Computed values

According to MS1, Cs2Te5 (C2/m) has a volume of 45 Å³ per atom.
According to optPBE-vdW, L12 Fe3Ga (Pm-3m) has a net magnetic moment of 1.7 μB per atom.
According to DFT-PBEsol, ordered LiMg0.5Zn0.5N (R3m) has a hole mass (harmonic mean over directions) of 0.463 m_e, a shear modulus (Hill average) of 86.71 GPa, a Young's modulus (Hill average) of 206.6 GPa, an elastic constant C11 of 223.6 GPa and an elastic constant C12 of 49.42 GPa.
At the hybrid DFT (HSE06) level, ordered Rb1.5KLi0.5Sb (R-3m) shows an elastic Debye temperature of 135.8 K.